According to MACE-MPA-0 (machine-learned potential), Ta substituting for Zr in HfZr2B6 (P6/mmm) (1 in 12) has a substitution energy E_sub of 0.7 eV.
According to rev-vdW-DF2, Bi substituting for Te (6-fold site) in Te4O9 (R-3) (1 in 8) (remark: doubtful) has a substitution energy E_sub of 2.0 eV.
According to PET-OMAD-S (machine-learned potential), Hf replacing Zr (HfZr) (site 1 of 3) in monoclinic Zr5NbC5 (C2/m, No. 12) (1 in 15) has a substitution energy E_sub of 0.0 eV.
At the GGA-PBEsol level, Ga replacing Nb (GaNb) in orthorhombic perovskite KNbO3 (1 in 6) shows a substitution energy E_sub of 7.3 eV.